Calculated properties

## Ti(N(CH3)2)2(NH)Cl adsorbed on N/Ti-terminated TiN(100)
rev-vdW-DF2 results
shortest bond from adsorbate Ti to surface N: 1.95 Å
shortest bond from adsorbate Ti to surface Ti: 2.84 Å
shortest bond from adsorbate N to surface Ti: 2.03 Å
shortest bond from adsorbate Cl to surface Ti: 2.57 Å
longest Ti-N bond length within the adsorbate: 2.19 Å
C-N bond length within the adsorbate: 1.47 Å

## Ti(NMe2)4 adsorbed on bare cubic TaN(100), distorted, coverage 0.65 per nm², intact
vdW-DF2 results
remark: partly dissociated, with a bond stretched by over 18%; the thin slab distorts; the surface is metastable, as it has a lower form
shortest bond from adsorbate Ti to surface N: 2.01 Å